amorphous InGaZnO4 with a low mass density of 4.75 g cm⁻³, Zn atom (bonded to 4 O; 3.72 Å from the defect) at an O vacancy (charge 0; the missing O was bonded to 1 In, 1 Ga and 1 Zn; nearest metals In at 1.7 Å, Ga at 1.7 Å, Zn at 2.4 Å, Ga at 3.0 Å and Zn at 3.7 Å)
functional: LAK on r²SCAN geometries
remark: such values missed their lab check; a learned potential made the glass
⁶⁷Zn C_Q: 29.9 MHz